According to r²SCAN, tetragonal TaRhPdPt intermetallic (space group I-4m2) has a nearest neighbours (Rh–Pd) of 2.77 Å, a nearest neighbours (Ta–Pt) of 2.77 Å and a nearest neighbours (Ta–Rh) of 2.77 Å.

At the r²SCAN level, hexagonal AuHf4N3 (gold hafnium nitride) (space group P6_3/mmc) shows a nearest neighbours (Hf–N) of 2.24 Å and a nearest neighbours (Au–Hf) of 2.90 Å.

According to r2SCAN+rVV10, monoclinic C10H28ClN5O11S (space group C2) has a nearest neighbours (H–Cl) of 2.18 Å.

According to r²SCAN, monoclinic LiLu2OsO6 (lithium lutetium osmium oxide) (space group P2_1/c) has a nearest neighbours (Os–O) of 1.96 Å, a nearest neighbours (Li–O) of 2.07 Å and a nearest neighbours (Lu–O) of 2.18 Å.

According to r²SCAN, orthorhombic Cu2AsO5 (space group Cmcm) has a nearest neighbours (As–O) of 1.74 Å and a nearest neighbours (Cu–O) of 1.94 Å.

According to r2SCAN+U, Cd2Cr3O8 (space group P-1) has a nearest neighbours (Cr–O) of 1.78 Å and a nearest neighbours (Cd–O) of 2.21 Å.

According to r2SCAN+rVV10, C18H48Ge4Si (space group R3) has a nearest neighbours (C–H) of 1.09 Å, a nearest neighbours (Si–C) of 1.90 Å, a nearest neighbours (Ge–C) of 1.96 Å and a nearest neighbours (Ge–Si) of 2.39 Å.

At the r²SCAN level, orthorhombic La5RhSn2 intermetallic (space group Pbam) shows a nearest neighbours (La–Rh) of 2.70 Å and a nearest neighbours (La–Sn) of 3.33 Å.

According to r²SCAN, K3AgZn2F9 (space group P-3m1) has a nearest neighbours (Zn–F) of 1.99 Å, a nearest neighbours (Ag–F) of 2.20 Å and a nearest neighbours (K–F) of 2.90 Å.

According to r²SCAN, La4AgIn12 (space group Im-3m) has a nearest neighbours (Ag–In) of 2.84 Å, a nearest neighbours (In–In) of 3.13 Å and a nearest neighbours (La–In) of 3.41 Å.

At the r²SCAN level, monoclinic Ca2BiRhO6 (calcium bismuth rhodium oxide) (space group P2_1/c) shows a nearest neighbours (Rh–O) of 2.04 Å, a nearest neighbours (Bi–O) of 2.13 Å and a nearest neighbours (Ca–O) of 2.32 Å.

At the r²SCAN level, orthorhombic BaCd(SeO3)2 (space group Pnma) shows a nearest neighbours (Se–O) of 1.66 Å, a nearest neighbours (Cd–O) of 2.26 Å and a nearest neighbours (Ba–O) of 2.76 Å.

At the r2SCAN+rVV10 level, monoclinic AgAuF5 (silver gold fluoride) (space group C2/c) shows a nearest neighbours (Au–F) of 1.93 Å and a nearest neighbours (Ag–F) of 2.05 Å.

At the r²SCAN level, CoRuSb6 (space group C2/m) shows a nearest neighbours (Co–Sb) of 2.53 Å and a nearest neighbours (Ru–Sb) of 2.60 Å.

According to r²SCAN, cubic Sc2PdAg intermetallic (space group Fm-3m) has a nearest neighbours (Sc–Ag) of 2.90 Å and a nearest neighbours (Sc–Pd) of 2.90 Å.

At the r2SCAN+rVV10 level, triclinic C17H16N2O4 (space group P-1) shows a nearest neighbours (H–N) of 1.03 Å, a nearest neighbours (C–H) of 1.08 Å, a nearest neighbours (C–O) of 1.22 Å, a nearest neighbours (C–C) of 1.35 Å and a nearest neighbours (C–N) of 1.37 Å.

At the r2SCAN+U level, tetragonal LiUCl4 (lithium uranium chloride) (space group I4_1/a) shows a nearest neighbours (Li–Cl) of 2.40 Å and a nearest neighbours (U–Cl) of 2.87 Å.

At the r2SCAN+rVV10 level, rhombohedral TaNTe (space group R-3m) shows a nearest neighbours (Ta–N) of 2.09 Å and a nearest neighbours (Ta–Te) of 2.89 Å.

According to r²SCAN, rhombohedral Ba2Mg12In5 intermetallic (space group R-3m) has a nearest neighbours (In–In) of 2.92 Å, a nearest neighbours (Mg–In) of 3.01 Å, a nearest neighbours (Mg–Mg) of 3.06 Å and a nearest neighbours (Ba–In) of 3.57 Å.

At the r2SCAN+rVV10 level, rhombohedral Rb3InPu3S8 (rubidium indium plutonium sulfide) (space group R-3m) shows a nearest neighbours (In–S) of 2.68 Å, a nearest neighbours (Pu–S) of 2.77 Å and a nearest neighbours (Rb–S) of 3.31 Å.

At the r2SCAN+U+rVV10 level, monoclinic Tl2AgVCl6 (thallium silver vanadium chloride) (space group C2/m) shows a nearest neighbours (V–Cl) of 2.39 Å, a nearest neighbours (Ag–Cl) of 2.67 Å and a nearest neighbours (Tl–Cl) of 3.22 Å.

At the r²SCAN level, orthorhombic LiBaYO3 (lithium barium yttrium oxide) (space group Cmcm) shows a nearest neighbours (Li–O) of 1.89 Å, a nearest neighbours (Y–O) of 2.27 Å and a nearest neighbours (Ba–O) of 2.76 Å.

At the r²SCAN level, Mg4PdAg (space group P4/mmm) shows a nearest neighbours (Mg–Pd) of 2.75 Å and a nearest neighbours (Mg–Ag) of 2.84 Å.

According to r2SCAN+rVV10, monoclinic Ag3MgCl8 (silver magnesium chloride) (space group C2/m) has a nearest neighbours (Ag–Cl) of 2.45 Å and a nearest neighbours (Mg–Cl) of 2.47 Å.

According to r²SCAN, monoclinic Ca2AgSi2 (calcium silver silicide) (space group C2/m) has a nearest neighbours (Si–Si) of 2.36 Å, a nearest neighbours (Ag–Si) of 2.60 Å and a nearest neighbours (Ca–Si) of 3.08 Å.

At the r2SCAN+rVV10 level, monoclinic PbCe2Br8 (lead cerium bromide) (space group C2/m) shows a nearest neighbours (Ce–Br) of 2.92 Å and a nearest neighbours (Pb–Br) of 2.99 Å.

At the r²SCAN level, hexagonal Y6ZnIn2 intermetallic (space group P-62m) shows a nearest neighbours (Y–Zn) of 2.94 Å and a nearest neighbours (Y–In) of 3.30 Å.

According to r²SCAN, Ti3Al5 (space group P4/mmm) has a nearest neighbours (Al–Al) of 2.76 Å, a nearest neighbours (Ti–Al) of 2.76 Å and a nearest neighbours (Ti–Ti) of 2.76 Å.

According to r²SCAN, orthorhombic Hf3In5 intermetallic (space group Cmmm) has a nearest neighbours (Hf–In) of 3.02 Å and a nearest neighbours (In–In) of 3.07 Å.

At the r2SCAN+rVV10 level, triclinic C15H10BrClO (space group P-1) shows a nearest neighbours (C–H) of 1.08 Å, a nearest neighbours (C–O) of 1.23 Å, a nearest neighbours (C–C) of 1.35 Å, a nearest neighbours (C–Cl) of 1.73 Å and a nearest neighbours (C–Br) of 1.90 Å.

According to r²SCAN, tetragonal Sr2Gd2Ge2O (space group I4/mmm) has a nearest neighbours (Gd–O) of 2.35 Å, a nearest neighbours (Sr–O) of 2.91 Å and a nearest neighbours (Gd–Ge) of 3.12 Å.

According to r²SCAN, tetragonal Nb4VGe3 (niobium vanadium germanide) (space group I4/mcm) has a nearest neighbours (Ge–Ge) of 2.51 Å, a nearest neighbours (V–V) of 2.51 Å, a nearest neighbours (V–Ge) of 2.59 Å and a nearest neighbours (Nb–Ge) of 2.69 Å.